{"formula": "β-Si₃N₄(0001) with NH₂ and NH coverages of 6.0 and 6.0 nm⁻²", "case": "band of the N-H stretch of weakly hydrogen-bonded NH2 bonded to Hf and Si (the lower in wavenumber of 2 such; one mode per cell) at the reacting site after the step N-HfCl3* + NH3 → N-HfCl2(NH2)* + HCl (earlier: HfCl4 binds at N-H and loses Cl as HCl), cell area 1.5 nm²", "xc": "PBEsol", "remark": "such values missed their lab check in r2SCAN+rVV10; the product may have lower forms", "harmonic normal-mode frequency [cm^-1]": 3227}
{"formula": "otherwise H-terminated Si(110)", "case": "band of the bend of SiH bonded to Ge and two Si (2 modes per cell) at the reacting site after the step SiH2Cl* → SiH* + HCl(g) (at two bonded surface atoms (Ge-SiH2Cl and Ge-H)), cell area 1.3 nm²", "xc": "PBEsol", "remark": "the product may have lower forms", "harmonic band position averaged over modes with intensities as weights [cm^-1]": 596}
{"formula": "SiO₂(101) (α-cristobalite, 4.9 single silanols/nm²)", "case": "band of the umbrella of CH3 bonded to C (one mode per cell) at the reacting site after the step O-H* + Si(nPr)(OMe)3 → O-Si(nPr)(OMe)2* + MeOH, cell area 1.6 nm²", "xc": "PBEsol", "remark": "such values missed their lab check in r2SCAN+rVV10; the product may have lower forms", "harmonic normal-mode frequency [cm^-1]": 1339}
{"formula": "hydroxylated (1̄11) surface of monoclinic HfO₂ with 2.3 terminal OH/nm² and 2.3 bridging OH/nm²", "case": "gain peak (mostly the O-H stretch of hydrogen-bonded OH bonded to two Hf) in the infrared difference spectrum (after less before, reacting groups only, field normal to the surface, 20 cm-1 line width) of the step O-H* + O-HfCl3* → (O)2HfCl2* + HCl (earlier: HfCl4 binds at O-H and loses Cl as HCl), cell area 1.3 nm²", "xc": "r2SCAN+rVV10", "remark": "such values missed their lab check in r2SCAN+rVV10; the product may have lower forms", "harmonic normal-mode frequency [cm^-1]": 3127}